amorphous HfO2 with 6.7 OH per nm², carrying the product of Ru(tmm)(CO)3 → Ru(tmm)(CO)2* + CO, reaction Ru(tmm)(CO)2* + H2 → RuH(CO)2(tmm·H)* (and then RuC6H8O2 leaves to the gas), 1.19 nm² supercell, gas pressure 10 Pa
functional: transition-state theory on ωB97M-V//r²SCAN+rVV10
remark: not checked against measurements; one patch of a glass that a learned potential made
log10 of the forward rate constant from the adsorbed state (s⁻¹) at 250 °C: 5.1

bare Ru(0001) slab, reaction [C4H12O3Si]* + Ru(tmm)(CO)3 → [C4H12O3Si]Ru(tmm)(CO)2* + CO (Ru(tmm)(CO)3 = tricarbonyl(trimethylenemethane)ruthenium) at a full inhibitor layer of butyltrihydroxysilane (bound by Si(nBu)(OH)3 → SiC4H11O3* + ½ H2; 5.1 per nm²), 1.57 nm² supercell, gas pressure 10 Pa
functional: transition-state theory on rev-vdW-DF2//r²SCAN+rVV10
remark: not checked against measurements; from a constrained structure, not a true saddle; with estimated vibrations
log10 of the forward rate constant from the adsorbed state (s⁻¹) at 250 °C: -34.5

bare Cu(110) slab, reaction Ru(tmm)(CO)3 → Ru(tmm)(CO)2* + CO* (Ru(tmm)(CO)3 = tricarbonyl(trimethylenemethane)ruthenium), 1.08 nm² supercell, gas pressure 10 Pa
functional: transition-state theory on optB88-vdW//r²SCAN+rVV10
remark: r2SCAN+rVV10 missed its lab check on sticking probabilities; a higher saddle may lie on the way; the adsorbed molecule has a nearly broken bond; with estimated vibrations
log10 of the forward rate constant from the adsorbed state (s⁻¹) at 250 °C: 5.8

a-Al2O3 with a surface OH coverage of 7.2 per nm², reaction O-H* + Si3H8 → O-SiH(SiH3)2* + H2, 1.11 nm² supercell, gas pressure 10 Pa
functional: transition-state theory on ωB97M-V//r²SCAN+rVV10
remark: r2SCAN+rVV10 missed its lab check on sticking probabilities; a higher saddle may lie on the way; an unconfirmed saddle; an upper limit; from a constrained structure, not a true saddle; includes a surface proton's move; one patch of a glass that a learned potential made; other bonds change too; the slab has a lower form
log10 of the forward rate constant from the adsorbed state (s⁻¹) at 250 °C: -0.6

methylated amorphous SiO2 (a model of SiOCH), with 2.8 Si-CH3 and 1.4 OH per nm², reaction O-[C3H9Si]* + NiCp2 → O-Ni(C5H5)* + [C3H9Si]C5H5 (NiCp2 = bis(cyclopentadienyl)nickel) at a full inhibitor layer of (dimethylamino)trimethylsilane (bound by SiMe3(NMe2) + H* → SiC3H9* + C2H7N; 0.7 per nm²), 1.45 nm² cell, gas at 10 Pa
functional: transition-state theory on optB88-vdW//r²SCAN+rVV10
remark: not checked against measurements; an unconfirmed saddle; its electronic state is in doubt; one patch of a glass that a learned potential made; the slab may have a lower form; with estimated vibrations
log10 of the forward rate constant from the adsorbed state (s⁻¹) at 250 °C: -13.7

Cl-passivated Si(100)-2×1 with each dimer atom bonded to one Cl, reaction MoCl5 → MoCl4* + Cl* (opening one of the surface's Si-Si bonds), 1.18 nm² supercell, gas pressure 10 Pa
functional: transition-state theory on rev-vdW-DF2//r²SCAN+rVV10
remark: this method missed its lab check on sticking probabilities; a spin crossing wasn't calculated; an upper limit; with estimated vibrations
log10 of the forward rate constant from the adsorbed state (s⁻¹) at 250 °C: -6.0

bare W(110) slab, reaction SiH3(NiPr2) → SiH3* + NiPr2* (SiH3(NiPr2) = (diisopropylamino)silane) at a full inhibitor layer of butanethiol (bound by BuSH → C4H9S* + ½ H2; 6.1 per nm²), less one molecule per cell,, 1.48 nm² supercell, gas pressure 10 Pa
functional: transition-state theory on rev-vdW-DF2//r²SCAN+rVV10
remark: not checked against measurements; from a constrained structure, not a true saddle; the reference layer relaxed to a lower form; with estimated vibrations
log10 of the forward rate constant from the adsorbed state (s⁻¹) at 250 °C: -28.8

pristine TiN(100), reaction [C6H6N]* + Ru(chd)(CO)3 → [C6H6N]Ru(chd)(CO)2* + CO (Ru(chd)(CO)3 = tricarbonyl(1,3-cyclohexadiene)ruthenium) at a full inhibitor layer of aniline (bound by aniline → C6H6N* + ½ H2; 4.5 per nm²), 1.78 nm² supercell, gas pressure 10 Pa
functional: transition-state theory on optB88-vdW//r²SCAN+rVV10
remark: not checked against measurements; from a constrained structure, not a true saddle; with estimated vibrations
log10 of the forward rate constant from the adsorbed state (s⁻¹) at 250 °C: -34.6

Cu2O(100) with 5.6 bridging OH per 100 Å² (model for the native oxide on copper), reaction Hf(NMe2)4 → Hf(NMe2)3* + NMe2* (Hf(NMe2)4 = tetrakis(dimethylamido)hafnium) at a full inhibitor layer of aniline (bound by aniline + OH* → C6H6N* + H2O; 4.2 per nm²), less one molecule per cell,, 1.43 nm² supercell, gas pressure 10 Pa
functional: transition-state theory on HSE06-D3(BJ)//r²SCAN+rVV10
remark: not checked against measurements; from a constrained structure, not a true saddle; the top may be a constrained point on the way into the layer; with estimated vibrations
log10 of the forward rate constant from the adsorbed state (s⁻¹) at 250 °C: -14.7

wurtzite CoO(0001) with 5.7 bridging OH per nm² (a model of native cobalt oxide), reaction O-H* + HfCp2Me2 → O-Hf(C5H5)Me2* + CpH (HfCp2Me2 = bis(cyclopentadienyl)dimethylhafnium), 1.40 nm² supercell, gas pressure 10 Pa
functional: transition-state theory on rev-vdW-DF2//r²SCAN+rVV10
remark: this method missed its lab check on sticking probabilities; a lower path may exist; this method nearly closes the oxide's gap; with estimated vibrations
log10 of the forward rate constant from the adsorbed state (s⁻¹) at 250 °C: 2.9